Calculated properties

amorphous In-Ga-Zn-O (In:Ga:Zn = 3:2:1), In atom (bonded to 5 O; 3.83 Å from the defect) at an O vacancy holding two H (charge 0; as two H on metals; the missing O was bonded to 3 In and 1 Ga; nearest metals In at 2.1 Å, Ga at 2.2 Å, In at 2.4 Å, In at 2.4 Å and Ga at 3.7 Å)
functional: LAK on r²SCAN geometries
remark: such values missed their lab check, which had only other elements; a learned potential made the glass
¹¹⁵In quadrupole coupling C_Q (eQV_zz/h): 81 MHz

wurtzite Al$_{0.75}$Y$_{0.25}$N(0001) film sandwiched between Hf-terminated HfN(111) electrodes under short-circuit conditions, ordered-alloy slab of 8 cation planes, minority cations forming zigzag chains, NaCl-structure HfN strained to fit the slab, abrupt single-domain approximation, interface where the polarization points into the slab
functional: r²SCAN+rVV10
remark: not checked against measurements
number of contacts from film Y to electrode Hf, normalized by interface area: 8.1 per nm²
d$_{min}$(Y_film–Hf_electrode): 3.30 Å
average Y(film)–Hf(electrode) contact distance: 3.33 Å

a-InGaZnO$_4$ (cooling rate 3 K/ps), 12 O atoms (those within 4 Å of the defect) at an O vacancy (charge 0; the missing O was bonded to 2 In and 2 Zn; nearest metals In at 1.9 Å, In at 1.9 Å, Zn at 2.2 Å, Zn at 2.3 Å and Ga at 3.4 Å)
functional: r2SCAN
remark: not checked against measurements; a learned potential made the glass
mean O 1s binding energy shift in the initial-state approximation, relative to the same atoms without the defect: 0.11 eV

BAs in #216, cleavage along the (110) plane, separated between two adjacent mixed B–As layers, originally 1.69 Å apart
functional: r2SCAN
areal density of broken bonds: 12.3 per nm²
longitudinal elastic constant normal to the plane: 333 GPa

non-polar orthorhombic (Pbcn) HfO2 with N on 3.12% of the anion sites and H on 3.12% of the anion sites, Hf$_{32}$O$_{60}$N$_2$H$_2$ periodic cell, no epitaxial constraint, relaxed lattice
functional: r²SCAN+rVV10
average AIM (Bader) charge of Hf: 2.72 e
average AIM (Bader) charge of O: -1.37 e
average AIM (Bader) charge of H: -0.68 e
average AIM (Bader) charge of N: -1.70 e

F-43m GaSb containing 5.5×10²⁰ cm⁻³ of Cd_Ga defects (3.12% of Ga sites), periodically repeated neutral impurity, at the pure host's r2SCAN+rVV10 lattice constants, SOC not included
functional: TASK on r²SCAN geometries
remark: the same calculation in HSE06 missed its lab check
calculated change in the gap between the host-like VBM and CBM on doping: -0.026 eV

cubic Y$_2$O$_3$, $\mathrm{Zr_{Y}}$-$\mathrm{Ge_{Y}}$ pair, charge +1, spin 1/2, on the Y site with 6 O at a mean 2.28 Å and the Y site with 6 O at a mean 2.28 Å, about C1 symmetry, nucleus: Zr with 6 O at 2.00 to 2.21 Å, part of the defect, 3.87 Å from the atom with the most spin
functional: r²SCAN on HSE06 geometries
remark: this charge is never the stable one; the isotropic part is numerically unsure by about 3 MHz; the isotropic part lacks core polarization; in a test radical the isotropic part was over 25% off the all-electron value
a$_{iso}$(⁹¹Zr): 1.46 MHz

loss of one H atom from adsorbed CH$_3$CH$_2$OH to the Ru(0001) surface, leaving CH$_3$CHOH* and H*, at a CO precoverage of 9.8 per nm², surface cell area 1.02 nm²
functional: rev-vdW-DF2
remark: this method missed its lab check on clean surfaces' barriers; the barrier may be too high, as the path starts above the reactants' lowest state
activation energy (E$_a$) relative to the adsorbed reactant state: 1.35 eV

amorphous In-Ga-Zn oxide (In:Ga:Zn = 1:3:2), O atom (bonded to 1 In, 1 Ga and 1 Zn; 3.79 Å from the defect) at an O vacancy with one H 2.5 Å away (charge -1; as H on metal; the missing O was bonded to 2 In, 1 Ga and 1 Zn; the metals nearest to the vacant site are In at 1.8 Å, In at 1.9 Å, Ga at 2.3 Å, Zn at 2.5 Å and Zn at 3.7 Å)
functional: LAK on r²SCAN geometries
remark: such values missed their lab check; a learned potential made the glass; metals trap two of the electrons, and in HSE06 such forms are almost never as stable as charge +1
¹⁷O quadrupole coupling C_Q (eQV_zz/h): 3.67 MHz

bare rutile TiO2(110), reaction NH3 → NH2* + H* (dissociative adsorption), 1.15 nm² cell
functional: r²SCAN+rVV10
remark: sensitive to the slab's thickness
ΔZPE‡ (transition state minus adsorbed state): -0.13 eV
ZPE correction to the transition state energy, referenced to the separated reactants: -0.01 eV
change in the pre-reaction adsorption energy on including ZPE: 0.12 eV
zero-point vibrational contribution to the energy of reaction, with the separated reactants as the zero of energy and the product as the final state: 0.03 eV

NF$_3$ on unpassivated Cu$_2$O(111), molecularly adsorbed at 0.81 per nm²
functional: HSE06-D3//r²SCAN+rVV10
remark: not checked against measurements; at best metastable, as a reacted form is lower in r2SCAN+rVV10
E$_{ads}$ (negative for stable adsorption): -0.44 eV

a-SiO$_2$ with 2.1 OSiMe3/nm² and 2.1 OH/nm², etch step (*O)3Si(OH) + HF(g) + NH3(g) → (*O)3SiF + H2O(g) + NH3(g) (HF replacing OH, with NH3 as the proton's relay), Si center with Si-O distances of 1.60, 1.61, 1.62 and 1.65 Å before reaction, 1.62 Å bond cleaved, 1.45 nm² simulation cell
functional: HSE06-D3(BJ)//r²SCAN+rVV10
remark: r2SCAN+rVV10 missed its lab check on barriers; one patch of a glass that a learned potential made; one site of one small amorphous model
ΔE‡ measured from the separated reactants: -0.36 eV
E$_a$,rev (from adsorbed products): 0.89 eV

a-In-Ga-Sn-O (In:Ga:Sn = 4:1:1) containing an H_i defect, mean of the samples
functional: HISS
remark: a learned potential made the glass; not checked against measurements
(+1/-1) CTL below the CBM (minimum-energy site for each charge, hydridic H only at -1): -0.97 eV

glassy Ta$_3$N$_5$, reaction Ta-N + HBr → Ta-Br + H-N of one molecule with one Ta-N bond, single site chosen for a low-energy product: bond length 1.94 Å, Ta under attack bound to 5 N, departing N bound to 3 Ta with angles of 100° and 102° to that bond
functional: rev-vdW-DF2 on r²SCAN+rVV10 geometries
remark: the same calculation in r2SCAN+rVV10 missed its lab check on reaction energies; a learned potential made the glass; other bonds change too; the search is unsure in glasses with a metal; the molecule falls apart with no barrier; the attacked bond doesn't fully break
ΔE$_r$ with respect to the isolated gas molecule and the empty glass host (exothermic if < 0): -0.65 eV

amorphous InGaO_x (In/Ga = 1/1), In atom (bonded to 5 O; 2.69 Å from the defect) at two interstitial H from a split H2 (charge 0; as one H on metal and a hydroxyl; the metals nearest to either H are In at 1.8 Å, Ga at 2.3 Å, In at 2.7 Å, In at 2.7 Å and In at 2.8 Å)
functional: LAK on r²SCAN geometries
remark: such values missed their lab check, which had only other elements; a learned potential made the glass
¹¹⁵In quadrupole coupling C_Q (eQV_zz/h): 265 MHz

bare RuO2(110), ordered monolayer of the carboxylic acid C13H26O2 (R-COOH → RCOO* + H*, R = dodecyl, H* on a surface anion), 2.55 molecules per nm², 1 per cell
functional: rev-vdW-DF2
remark: this kind of calculation missed its lab check; r2SCAN+rVV10's magnetism here may be an artefact; such changes were mostly too negative; without spin, though the layer may be magnetic
ΔWF upon coating: -0.96 eV

Zn$_2$SnO$_4$ (P$_{4122}$) with 6.25% Zr substitution for Zn (1.5×10²¹ cm⁻³), periodic array of neutral dopants, site beside 6 O, at the undoped r2SCAN lattice, a competing form, moved to the site beside 4 O, site symmetry 2
functional: r2SCAN
remark: not checked against measurements
ΔE with respect to the energetically preferred structure of site symmetry 2: 0.29 eV
average bond length around Zr: 1.976 Å
smallest first-neighbour distance around zirconium: 1.962 Å
maximum Zr–ligand bond length: 1.989 Å
off-centre displacement of zirconium: 0.01 Å

HfSiO4 in I41/amd, N on O's site next to Y on Hf's site, charge 0, spin 1, about Cs symmetry, nucleus: Si with 3 O at 1.58 to 1.60 Å and 1 N at 1.77 Å, 1.77 Å from the atom with the most spin
functional: PBEsol on HSE06 geometries
remark: the isotropic part lacks core polarization
²⁹Si a$_{iso}$: 23.7 MHz
²⁹Si anisotropic HFCC A$_{aniso}$ (A∥ = A$_{iso}$ + 2A_aniso): -0.32 MHz

interstitial O near the interface of Al2O3 on Ga-terminated GaAs(001), 0.5 Å into the GaAs from interface 2, the lower cation-terminated (001) face of GaAs against Al2O3, bonded to 1 As + 1 Ga at charge 0, bonded to 1 Al + 2 Ga at charge -2, Fermi level at the VBM of GaAs, against O2 molecules
functional: HSE06
remark: one site in one model; not checked against measurements
defect formation energy in charge state 0: -1.22 eV

dissociation of adsorbed C$_2$H$_5$ into adsorbed CH$_3$ and CH$_2$ on the Al-terminated Ni$_2$Al$_3$(10$\bar{1}$1) surface
functional: rev-vdW-DF2
remark: not checked against measurements
reaction energy with each species adsorbed separately: -0.41 eV

SiH$_3$CH$_3$(a) → SiH$_2$CH$_3$(a) + H(a) on Si-terminated C54-TiSi$_2$(111) with 8.8 atoms/nm² of predeposited Si, surface cell area 1.36 nm²
functional: r²SCAN+rVV10//rev-vdW-DF2
remark: the same calculation in rev-vdW-DF2 missed its lab check on clean surfaces' barriers
activation energy (E$_a$) relative to the adsorbed reactant state: 0.83 eV
E$_a$ of the reverse step, with the products adsorbed apart as the reference: 1.62 eV
apparent activation energy relative to the gas-phase reactant: 0.55 eV

clean β-Ga$_2$O$_3$(010) slab, ordered monolayer of the thiol C4H10S (R-SH → RS* + H*, R = butyl, H* on a surface anion), surface density 4.37 molecules per nm², 3 in each cell
functional: optB88-vdW on rev-vdW-DF2 geometries
remark: not checked against measurements; the uncoated surface has a lower, rebuilt form
energy of reaction per attached molecule starting from the unfunctionalised substrate and the gas (negative if downhill): -2.37 eV

O vacancy in the interfacial region between HfO$_2$ and the Ga-terminated GaAs(001) substrate, 0.1 Å into the GaAs from interface 1, the upper cation-terminated (001) face of GaAs against HfO2, total charge 0, reaction: the O vacancy + H2 → 2 H on its cations
functional: r2SCAN
remark: one path at one site in one model; the products have a lower arrangement; only H's modes are counted; not checked against measurements
ZPE(TS) − ZPE(initial state), H isotope: -0.038 eV
ΔE$_{ZPE}$‡ (forward, D): -0.027 eV
ZPE(transition state) − ZPE(final state) for hydrogen: -0.049 eV
ZPVE correction to the reverse reaction barrier with D: -0.035 eV
zero-point energy contribution to ΔE of reaction, with hydrogen: 0.012 eV
ZPE correction to the reaction energy (D): 0.008 eV

amorphous In-Ga-Zn-O (In:Ga:Zn = 1:1:4), Zn atom (bonded to 4 O; 3.63 Å from the defect) at an O vacancy with one H 2.9 Å away (charge -1; as H on metal; the missing O was bonded to 4 Zn; the metals nearest to the vacant site are Zn at 1.1 Å, Zn at 1.6 Å, Zn at 2.2 Å, Zn at 3.2 Å and Zn at 3.3 Å)
functional: LAK on r²SCAN geometries
remark: such values missed their lab check; a learned potential made the glass; metals trap two of the electrons, and in HSE06 such forms are almost never as stable as charge +1; includes a lasting rearrangement of the glass
⁶⁷Zn C_Q: -20.8 MHz